crystal; symmetry; theory; remark; result
cubic CoSi2(111)/hexagonal CdS(11-20); -; r2SCAN+rVV10; -; "shortest interatomic distance across the interface 2.26 Å; interface dipole potential 0.517 eV"
Ca(111) deposited on Al-terminated Ti3AlC2(0001); -; r2SCAN+rVV10; -; "interfacial work of separation 1.64 J m-2; work of adhesion (capped at twice the metal surface energy) 1.12 J m-2; contact angle 0 degrees; interlayer distance at the interface 2.50 Å"
hexagonal Re(10-10)/tetragonal Sr2TiO4(001); -; r2SCAN+rVV10; this method failed a lab check: work of separation; interfacial work of separation 1.46 J m-2
Al0.6875Ga0.3125As/AlAs0.625P0.375, pseudomorphic on In0.3125Al0.6875P(110); -; HSE06 + SOC; -; "Ec(AlAs0.625P0.375) - Ec(Al0.6875Ga0.3125As) -0.222 eV; Ev(Al0.6875Ga0.3125As) - Ev(AlAs0.625P0.375) 0.428 eV; calculated Eg(Al0.6875Ga0.3125As) 1.82 eV; calculated Eg(AlAs0.625P0.375) 2.03 eV"
trigonal AgScSe2(10-12)/rhombohedral ScBO3(10-14); -; r2SCAN+rVV10; -; "interfacial work of separation 1.11 J m-2; shortest interatomic distance across the interface 2.10 Å; interface dipole potential 0.471 eV"
Zr3C2Sb; P63/mmc; DFT (r2SCAN); -; bulk modulus 163 GPa
cubic Ir3Ge7(110) on an orthorhombic BaSiO3(001) substrate; -; r2SCAN+rVV10 with HSE06 band edges; this method failed a lab check: a barrier's change between two metals on one substrate; "electron injection barrier 2.80 eV; hole injection barrier 3.66 eV"
orthorhombic Pt2Ge3(100)/cubic Au(110), lattice match 2; -; r2SCAN+rVV10; -; "interfacial work of separation 2.39 J m-2; shortest interatomic distance across the interface 2.50 Å; contact potential -0.334 eV"
Ia-3d Y3Al5O12(110) on F-43m LuNiSb(110); -; r2SCAN+rVV10 with HSE06 band edges; -; "Ev(Y3Al5O12) - Ev(LuNiSb) -4.77 eV; Ec(Y3Al5O12) - Ec(LuNiSb) 1.14 eV"
TaC in contact with InAlAs2(110); -; r2SCAN with HSE06 band edges; "this method failed a lab check: a barrier's change between two contacts on one III–V crystal; this method failed a lab check: a barrier's change between two nitrides or other such compounds on Si or Ge"; "electron injection barrier 0.284 eV; hole injection barrier 1.08 eV"
cubic NdZn(110)/cubic CdS(110); -; r2SCAN+rVV10; -; "shortest interatomic distance across the interface 2.54 Å; interface dipole potential -0.996 eV"
β-Al1.5In0.25Ga0.25O3/β-Al1.5Ga0.5O3, pseudomorphic on β-Al0.75Ga1.25O3(−201); -; a dielectric-dependent hybrid + SOC; this method failed a lab check: barrier for holes; Ev(β-Al1.5In0.25Ga0.25O3) - Ev(β-Al1.5Ga0.5O3) 0.267 eV
hexagonal K3Bi(0001)/SiC(111)B [F-43m]; -; r2SCAN+rVV10; -; "interfacial work of separation 1.70 J m-2; shortest interatomic distance across the interface 2.76 Å; interface dipole potential -3.22 eV"
monolayer In2Se3-tet stacked on monolayer CdI2; -; r2SCAN+rVV10 with HSE06 band edges; -; Ec(In2Se3-tet) - Ec(CdI2) -0.445 eV
rhombohedral InF3(01-12)/tetragonal CuGaS2(101); -; r2SCAN+rVV10; -; "interfacial work of separation 0.782 J m-2; shortest interatomic distance across the interface 1.90 Å; interface dipole potential -1.01 eV"
Cd0.1875Mg0.8125S0.6875Te0.3125/Hg0.4375Mg0.5625Se, pseudomorphic on Hg0.625Cd0.375S(001); -; HSE06 + SOC; -; "Ec(Hg0.4375Mg0.5625Se) - Ec(Cd0.1875Mg0.8125S0.6875Te0.3125) -1.10 eV; Ev(Cd0.1875Mg0.8125S0.6875Te0.3125) - Ev(Hg0.4375Mg0.5625Se) 0.122 eV; calculated Eg(Cd0.1875Mg0.8125S0.6875Te0.3125) 2.51 eV; calculated Eg(Hg0.4375Mg0.5625Se) 1.54 eV"